DFT results

bare Si(100), with buckled dimers (p(2×2)), surface Si atom (bonded to H and 3 Si; 0.2 Å below the adsorbate-free surface's top heavy atom) beside reacted GeH4 (split into GeH3 (on Si) and H (on Si)), coverage 0.85 per nm² by r²SCAN+rVV10 (remark: other products may be lower) -> bond length Si-H 1.49 Å, shortest bond length Si-Si 2.36 Å, longest bond length Si-Si 2.45 Å